Computed values

At the r²SCAN level, B on Zr's site in monoclinic ZrO2 [P21/c] (charge -1, B relaxed off the site, like an interstitial beside a vacancy) shows a distance from B to Zr (the nearest Zr among the neighbors of B and of its starting site) of 2.57 Å, a stretching force constant between B and Zr (the nearest Zr among the neighbors of B and of its starting site) of 7.4 eV/Å², a distance from B to O (the 4th nearest O among the neighbors of B and of its starting site) of 3.14 Å, a stretching force constant between B and O (the 4th nearest O among the neighbors of B and of its starting site) of -0.9 eV/Å², a distance from B to O (the 5th nearest O among the neighbors of B and of its starting site) of 3.27 Å and a stretching force constant between B and O (the 5th nearest O among the neighbors of B and of its starting site) of -0.8 eV/Å².
At the rev-vdW-DF2 level, SiBr2N(CH3)2/HfSi(210) (Si termination, lattice parameters b < c < a) (remark: a bond is so stretched that an adsorbate may be little more than its pieces; some starts fell apart, so it may be short-lived) shows a Si-Br bond length within the adsorbate of 2.67 Å.
At the RPBE//rev-vdW-DF2 level, bond cleavage in Ta(NH)F2* yielding Ta(NH)F* + F* on ε-TaN(10-11) terminated by N atoms (remark: an earlier saddle may be higher) shows an activation barrier from the adsorbed reactant of 0.69 eV.
At the r²SCAN+rVV10 level, the etch step (*O)2(*S)SiF + HF(g) + H2O(g) → (*O)(*S)SiF2 + *OH + H2O(g) (HF breaking the Si-O back bond, with H2O as the proton's relay; S in place of one of the site's O neighbours) on α-cristobalite SiO2(101) with a single-silanol density of 4.9 × 10^14 cm⁻² (lateral cell area of 1.63 nm²) (remark: this method missed its lab check on barriers; a better way to the gas may need less) shows an overall barrier (largest rise from any state to a later one, desorption included) of 1.35 eV.
According to harmonic transition-state theory on optB88-vdW//rev-vdW-DF2, the conversion of adsorbed AlH(CH3)2I and adsorbed TiI3 into adsorbed Al(CH3)2I and adsorbed TiHI3 on Al-terminated Al3Ti(110) (remark: the same calculation in rev-vdW-DF2 missed its lab check on barriers; an adsorbate has partly split; the saddle is only one stage's, and another may be higher; the barrier may be far too high, as the path may not begin at the reactant's lowest pose; DFT didn't follow the whole path) has a log10 of the backward rate constant in s⁻¹ (300 °C, per site at unit coverages) of 8.4.
At the ωB97M(2) with measured sublimation enthalpies level, the reaction Rh(cod)Cp(g) + 69/4 O2(g) → Rh(s) + 13 CO2(g) + 17/2 H2O(g) (cod: 1,5-cyclooctadiene) (remark: the same calculation in ωB97M-V missed its lab check) shows a reaction enthalpy at 298 K of -74.83 eV.
At the r²SCAN+rVV10 level, the reaction NH2* + aniline → NHPh* + NH3 (surface group's replacement) on β-Si3N4(10-10) with 4.5 NH2 and 4.5 NH per nm² (1.32 nm² cell) (remark: not checked against measurements) shows an adsorption energy before reaction (negative if bound) of -0.86 eV, a reaction energy (from the separated reactants to the separated products) of -0.05 eV, a reaction energy (from the separated reactants to the separated products, at the best site found) of -0.34 eV, a reaction energy (from the separated reactants to the adsorbed products, before desorption) of -0.42 eV and a desorption energy of the gaseous product of 0.37 eV.
At the RPBE//r²SCAN+rVV10 level, the ligand transfer F* + Hhfac → hfac* + HF, which hands hfac to a top Hf atom (originally bonded to 6 F) on (100) facet of HfF4 (lateral cell area of 1.52 nm²) (remark: r2SCAN+rVV10 missed its lab check on barriers) shows an activation barrier (from the adsorbed state) of 0.61 eV, a transition-state energy (relative to the separated reactants) of 0.93 eV, a reverse barrier (from the adsorbed products) of 0.27 eV and an overall barrier (largest rise from any state to a later one, desorption included) of 0.93 eV.
At the r²SCAN+rVV10 level, atomic O on the hydroxylated monoclinic HfO2(001) surface carrying 7.6 bridging OH groups per nm² (at an adsorbate coverage of 0.95 per square nanometre) shows a net Bader charge on the adsorbate of -0.62 e, a vacuum level shift on adsorption of 0.12 eV and a magnitude of the adsorbate's Hirshfeld spin moment of 0.00 μB.
At the LAK level, rock-salt titanium carbide (remark: not checked against measurements) shows a ballistic conductance per area (across the (001) plane) of 0.306 ×10¹⁵ S/m², a ballistic conductance per area (across the (110) plane) of 0.323 ×10¹⁵ S/m², a ballistic conductance per area (across the (111) plane) of 0.337 ×10¹⁵ S/m² and a ballistic conductance per area (mean over all planes) of 0.326 ×10¹⁵ S/m².
According to optB86b-vdW on r²SCAN geometries, Cu_i in tantalum diboride [P6/mmm] (remark: not checked against measurements; it pushes an atom of B off its site) has a solution energy (against bulk Cu) of 5.82 eV.
At the ωB97M-V/SMD//B3LYP-D4 with no outer waters level, [CrO2F2(OH)]⁻(aq) (trigonal-bipyramidal geometry, singlet state) shows a HOMO energy of -11.210 eV, a LUMO energy (may be a diffuse state) of -1.678 eV, a continuum solvation energy of -234.4 kJ/mol and a dipole moment (about the center of mass) of 1.41 D.
According to rev-vdW-DF2//r²SCAN+rVV10, the reaction [C6H6N]* + RuCpEt(CO)2 → [C6H6N]Ru(C5H5)Et(CO)* + CO (RuCpEt(CO)2 = dicarbonyl(cyclopentadienyl)(ethyl)ruthenium) at a full inhibitor layer of aniline (bound by aniline → C6H6N* + ½ H2; 1.9 per nm²) on bare Ru(0001) (1.57 nm² cell) (remark: not checked against measurements) has a transition-state energy (relative to the separated reactants) of 0.80 eV, an activation barrier (from the adsorbed state) of 2.29 eV, a reaction energy (from the separated reactants to the adsorbed products) of -1.34 eV and a reaction energy (from the separated reactants to the separated products) of 0.86 eV.
According to r²SCAN, Cu_Ti in rock-salt titanium nitride (remark: not checked against measurements) has an isotropic principal value of the elastic dipole (positive if it expands the crystal) of 0.6 eV.
According to HSE06 ΔSCF on r²SCAN+rVV10 geometries, a Cl atom (bonded to Al, and to In of the surface) of intact adsorbed AlCl3 on bare a-InGaZnO4 (surface concentration Γ = 0.86 nm⁻²) (remark: its lab check passed, but had no case like this; one small patch, and a learned potential made the glass) has a core-level Cl 2p3/2 binding energy (from the vacuum level of the adsorbate-free surface, calibrated to one measured line) of 204.79 eV.
At the HSE06 on r²SCAN geometries level, a Ga atom (neighbours O at 1.87, 1.89, 1.92, 1.95 and 1.97 Å; nearest metal Ga at 2.82 Å; 4.1 Å from the defect) at an O vacancy (charge +1; the missing O was bonded to 3 Ga; nearest metals Ga at 2.0 Å, Ga at 2.4 Å, Ga at 2.5 Å, Ga at 3.1 Å and Zn at 3.5 Å) in a-GaZnO (Ga:Zn = 5:1) (remark: not checked against measurements; a learned potential made the glass; this method's Ga and In couplings were 30 to 70% too small in two measured radicals; the isotropic part lacks core polarization; this form is never the stable one in HSE06) shows an isotropic ⁶⁹Ga hyperfine coupling of 38.8 MHz, a principal ⁶⁹Ga hyperfine value (smallest in size) of 37.2 MHz, a principal ⁶⁹Ga hyperfine value (middle in size) of 38.4 MHz and a principal ⁶⁹Ga hyperfine value (largest in size) of 40.9 MHz.